Calculated properties

At the HSEsol level, CsCl-type AlPd shows a computed E$_{gap}$ of 0.00 eV.